rev-vdW-DF2 predicts that the band of the torsion of CH3 bonded to C (one mode per cell) at the reacting site after the step O-HfCl3* + tBuOH → O-HfCl2(OtBu)* + HCl (earlier: HfCl4 binds at O-H and loses Cl as HCl) on α-cristobalite SiO2(101) with 4.9 single silanols per nm² (1.6 nm² cell) (remark: not checked against measurements; the product may have lower forms) has an infrared intensity per cell for polarization perpendicular to the surface of 0.1 km/mol.